Simulation summary

## CaIrCuSi2 (I-4m2)
DFT-PBEsol results
ρλ figure of merit for basal-plane transport: 12.04 10⁻¹⁶ Ω m²
c-axis resistivity scaling figure of merit (ρ0λ): 14.18 10⁻¹⁶ Ω m²
Poisson's ratio νH in the Hill approximation: 0.305
longitudinal sound speed in the polycrystalline material: 5.282 km/s
transverse elastic wave velocity in the polycrystal: 2.800 km/s
elastic Debye temperature θD: 368.7 K

## D022 Al3Ta
DFT-PBEsol results
ρλ figure of merit for basal-plane transport: 56.70 10⁻¹⁶ Ω m²
c-axis resistivity scaling figure of merit (ρ0λ): 40.57 10⁻¹⁶ Ω m²

## calcium zinc platinum nitride Ca2ZnPtN (No. 123)
DFT-r2SCAN results
ρλ figure of merit for basal-plane transport: 15.73 10⁻¹⁶ Ω m²
c-axis resistivity scaling figure of merit (ρ0λ): 13.49 10⁻¹⁶ Ω m²
Poisson's ratio νH in the Hill approximation: 0.279
longitudinal sound speed in the polycrystalline material: 4.581 km/s
transverse elastic wave velocity in the polycrystal: 2.536 km/s
elastic Debye temperature θD: 320.4 K

## Ti-Co-Al compound TiCoAl (No. 107), -0.5% uniaxial strain along [001]
DFT-PBEsol results
ρλ figure of merit for basal-plane transport: 12.15 10⁻¹⁶ Ω m²
c-axis resistivity scaling figure of merit (ρ0λ): 13.02 10⁻¹⁶ Ω m²
E(ε) − E(0): 0.163 meV per atom
uniaxial tensile stress (negative in compression): -0.527 GPa